First-principles data

## monoclinic hafnium(IV) oxide, Fe replacing Hf, charge -2, spin 2, about C1 symmetry, nucleus: Hf with 7 O at 1.96 to 2.29 Å, 3.85 Å from the atom with the most spin
HSE06 results
remark: hardly checked against measurements for such a metal; the isotropic part lacks core polarization
Hf-177 isotropic HFCC: 2.64 MHz
b(¹⁷⁷Hf) in A∥ = a + 2b: 0.14 MHz